| compound | system | method | remark | log10 of the relative uptake rate on Pt(111) versus SiOCH at 250 °C | log10 of the relative uptake rate on Pt(111) versus SiOCH at 350 °C |
|---|---|---|---|---|---|
| bare Pt(111) surface versus a methylated amorphous SiO2 surface used to model SiOCH, with 2.8 Si-CH3 and 1.4 OH per nm² | initial uptake of tricarbonyl(trimethylenemethane)ruthenium after the inhibitor bis(dimethylamino)dimethylsilane (100 Pa; a full layer wherever it stays), precursor pressure at the surface 10 Pa | transition-state theory on rev-vdW-DF2//r2SCAN+rVV10 (no better than guessing on published processes) | this method missed its lab check on sticking probabilities; first steps on ideal surfaces, not a film's selectivity; one patch of a glass that a learned potential made; the slab may have a lower form; this approach missed its lab check on selectivity; uptake on Pt(111) may be too high; uptake on SiOCH may be too high | 19.1 | 16.7 |